revPBE run on In2GaAlO6 (space group P-6m2), neutral Al-on-In antisite, 30-atom cell, from the pure elements (remark: doubtful: it includes the strain energy of another functional's geometry) finished: formation energy = -3.6 eV
PET-OMat-S (machine-learned potential) run on fcc cobalt, (111)-oriented surface, 18.3 Å thick film finished: E_surf = 2.1 J/m2 [observed: Co (Fm-3m): mean surface energy = 2.282 J/m² (high temperature, near melting point)]
PBE run on ordered Mg0.5Zn0.5Se (space group #156), In substituting for Zn, 1 out of 9 finished: calculated largest energy gap near the Fermi level = 1.465 eV, calculated highest occupied to lowest unoccupied eigenvalue gap = 0.000 eV
PBEsol run on ordered Nb0.5Ta0.5C (space group #123), (110)-oriented surface, 9.0 Å thick film (remark: doubtful: it includes the strain energy of another functional's geometry) finished: E_surf = 1.9 J/m2
rVV10 run on θ-Al2Cu (space group #140), (101)-oriented surface, 9.4 Å thick film (remark: doubtful: it includes the strain energy of another functional's geometry) finished: E_surf = 1.2 J/m2
r2SCAN run on PbSnSe2 (space group R-3m), Bi substituting for Pb, 1 in 7 (remark: doubtful: it includes the strain energy of another functional's geometry) finished: energy of substitution = 1.3 eV
PET-OMAD-S (machine-learned potential) run on Rb5Sr2Bi3 (space group I4/mmm), (100) surface, 11.7 Å film finished: E_surf = 0.3 J/m2
PBEsol run on ordered InP0.4As0.4Sb0.2 (space group #119), (100)-oriented surface, 4.3 Å thick film finished: ionisation energy = 4.8 eV